| Formula | Space group | Case | Functional | Result |
|---|---|---|---|---|
| La-Cu-In compound La$_{2}$CuIn$_{7}$ | P4mm | - | DFT (PBEsol) | density of electronic states g(E) within roughly 0.4 eV on either side of the Fermi level 0.422 states/eV per atom |
| KFeF$_{3}$ (potassium iron fluoride) | Pm$\bar{3}$m | oxygen substituting for fluorine (OF), 16.7% O | HISS | density of electronic states g(E) within roughly 0.4 eV on either side of the Fermi level 0.201 states/eV per atom; degree of spin polarisation around E$_{F}$ -100 %; net spin magnetic moment per cell 9 μB |
| TiMoAlN (titanium molybdenum aluminum nitride) | P$\bar{3}$m1 | neutral antisite titanium on the molybdenum sublattice (TiMo), 32-atom cell | DFT (PBEsol) | density of electronic states g(E) within roughly 0.4 eV on either side of the Fermi level 0.504 states/eV per atom |
| Nb-Fe compound Nb$_{2}$Fe | I4/mmm | neutral antisite iron on the niobium sublattice (FeNb), 27-atom cell | hybrid DFT (HSE06) | density of electronic states g(E) within roughly 0.4 eV on either side of the Fermi level 0.506 states/eV per atom; degree of spin polarisation around E$_{F}$ 4.84 %; net spin magnetic moment per cell 11.46 μB; largest on-site spin moment 3.199 μB |
| Pd$_{3}$Tl$_{2}$Se$_{2}$ (palladium thallium selenide) | R$\bar{3}$m | - | DFT (PBEsol) | density of electronic states g(E) within roughly 0.4 eV on either side of the Fermi level 0.504 states/eV per atom; shear modulus (VRH average) 19.54 GPa; Young's modulus (Voigt–Reuss–Hill average) 53.38 GPa; elastic tensor component C$_{11}$ 99.55 GPa; elastic tensor component C$_{12}$ 65.26 GPa; elastic tensor component C$_{13}$ 43.34 GPa |
| Pt$_{5}$Ni$_{3}$Si$_{8}$ (platinum nickel silicide) | Pm | - | HSEsol | density of electronic states g(E) within roughly 0.4 eV on either side of the Fermi level 0.195 states/eV per atom |
| HfTi$_{2}$B$_{4}$ (hafnium titanium boride) | Immm | vanadium substituting for titanium, 1 in 10 | HISS | density of electronic states g(E) within roughly 0.4 eV on either side of the Fermi level 0.200 states/eV per atom |
| Y-Zn-Ga compound Y$_{3}$Zn$_{2}$Ga$_{4}$ | C2/m | - | DFT (r2SCAN) | density of electronic states g(E) within roughly 0.4 eV on either side of the Fermi level 0.442 states/eV per atom |
| Zr$_{4}$Ta$_{2}$C$_{5}$ (zirconium tantalum carbide) | C2/m | nitrogen substituting for carbon (NC) (site 2 of 3), 1 in 15 | DFT (PBEsol) | density of electronic states g(E) within roughly 0.4 eV on either side of the Fermi level 0.291 states/eV per atom |
| LaNi$_{2}$AsN | Cmcm | - | DFT (PBEsol) | density of electronic states g(E) within roughly 0.4 eV on either side of the Fermi level 0.688 states/eV per atom |
| La-Rh-Ga compound LaRhGa | P4/nmm | germanium substituting for gallium (GeGa), 1 in 8 | HISS | density of electronic states g(E) within roughly 0.4 eV on either side of the Fermi level 0.522 states/eV per atom |
| W-Ir-Pt compound W$_{2}$IrPt | P4/mmm | - | DFT (r2SCAN) | density of electronic states g(E) within roughly 0.4 eV on either side of the Fermi level 0.601 states/eV per atom |
| CaYSe2 | P4/mmm | Zr substituting for Ca, 1 in 8 | hybrid DFT (HSE06) | density of electronic states g(E) within roughly 0.4 eV on either side of the Fermi level 0.280 states/eV per atom |
| Fe-Pt-Ni compound Fe$_{5}$Pt$_{4}$Ni$_{7}$ | Pmmm | - | BLYP | density of electronic states g(E) within roughly 0.4 eV on either side of the Fermi level 0.874 states/eV per atom; degree of spin polarisation around E$_{F}$ -56.74 %; largest on-site spin moment 3.048 μB |
| Nb8N | P42/mnm | S substituting for N, 1 in 4 | DFT (r2SCAN) | density of electronic states g(E) within roughly 0.4 eV on either side of the Fermi level 0.817 states/eV per atom |
| Lu-Mn-Al compound LuMn$_{4}$Al$_{8}$ | C2/m | nickel substituting for aluminum (NiAl) (14-fold site), 1 in 16 | DFT (r2SCAN) | density of electronic states g(E) within roughly 0.4 eV on either side of the Fermi level 0.670 states/eV per atom |
| Ca-In-Hg compound Ca$_{20}$InHg$_{11}$ | Cmm2 | - | DFT (PBEsol) | density of electronic states g(E) within roughly 0.4 eV on either side of the Fermi level 0.904 states/eV per atom |
| Cr2GaC MAX phase | P63/mmc | - | DFT (r2SCAN) | density of electronic states g(E) within roughly 0.4 eV on either side of the Fermi level 0.795 states/eV per atom |
| Ca2RhPt3Sn4 | P-4m2 | neutral Pt-on-Sn antisite (site 2 of 3), 30-atom cell | hybrid DFT (HSE06) | density of electronic states g(E) within roughly 0.4 eV on either side of the Fermi level 0.404 states/eV per atom |
| PtAs | P-3m1 | Ni substituting for Pt, 1 in 18 | TM | density of electronic states g(E) within roughly 0.4 eV on either side of the Fermi level 0.407 states/eV per atom |
| NbMoO$_{4}$ (niobium molybdenum oxide) | I$\bar{4}$m2 | neutral antisite niobium on the molybdenum sublattice (NbMo), 30-atom cell | DFT (PBEsol) | density of electronic states g(E) within roughly 0.4 eV on either side of the Fermi level 0.222 states/eV per atom |
| Ba2Au3Ga4Ge | P-4m2 | - | TASK | density of electronic states g(E) within roughly 0.4 eV on either side of the Fermi level 0.425 states/eV per atom |
| Co-Ga-Al compound CoGa$_{4}$Al | I4/mcm | neutral antisite aluminum on the gallium sublattice (AlGa), 24-atom cell | hybrid DFT (HSE06) | density of electronic states g(E) within roughly 0.4 eV on either side of the Fermi level 0.300 states/eV per atom |
| D019 TiAl$_{3}$ | - | - | hybrid DFT (HSE06) | density of electronic states g(E) within roughly 0.4 eV on either side of the Fermi level 0.379 states/eV per atom |